Simulation summary

Crystal & Symmetry & Functional & Density [g/cm³] & Energy above competing phases [meV/atom] & States at Fermi level [per eV per atom] \\
\hline
YGaI & P$\bar{3}$m1 & vdW-DF3-opt2 & 5.59 & -68 & 0.23 \\